Formula, Space group, Functional, Result
rhombohedral WPt5, "R32, rhombohedral", EAM (force field), shear modulus (Hill average) 43.49 GPa; Young's modulus (Hill average) 122.7 GPa; elastic constant C11 312.2 GPa; elastic constant C12 218.7 GPa; elastic constant C13 167.8 GPa; elastic constant C33 331.3 GPa
tetragonal TaAuAl, "I4mm, tetragonal", PET-OMAD-S (machine-learned potential), shear modulus (Hill average) 57.41 GPa; Young's modulus (Hill average) 154.5 GPa; elastic constant C11 249.1 GPa; elastic constant C12 104.9 GPa; elastic constant C13 151.4 GPa; elastic constant C33 189.8 GPa
rhombohedral RbCa2BO3Br2, "R32, rhombohedral", SevenNet-l3i5 (machine-learned potential), shear modulus (Hill average) 4.74 GPa; Young's modulus (Hill average) 12.19 GPa; elastic constant C11 36.84 GPa; elastic constant C12 15.60 GPa; elastic constant C13 6.88 GPa; elastic constant C33 4.28 GPa
half-Heusler ScPtSb, "F-43m, cubic", r2SCAN, shear modulus (Hill average) 60.45 GPa; Young's modulus (Hill average) 156.1 GPa; elastic constant C11 191.3 GPa; elastic constant C12 90.90 GPa; elastic constant C44 68.42 GPa; Poisson's ratio (Hill average) 0.291